DFT results

With ωB97M-V/SMD//B3LYP-D4 with no outer waters, we obtain for [Bi(C6H4O7)(H2O)3]⁻(aq) (distorted pentagonal pyramidal, singlet, ligand bound by 1 alcohol O and 2 carboxyl O; ligand, in any protonation state: citrate) an intrinsic atomic orbital charge on Bi of 1.75 e, an intrinsic atomic orbital charge on the citrate ligand of -3.00 e, a mean intrinsic atomic orbital charge per water ligand of 0.08 e and an intrinsic atomic orbital charge on the most positive H of 0.425 e.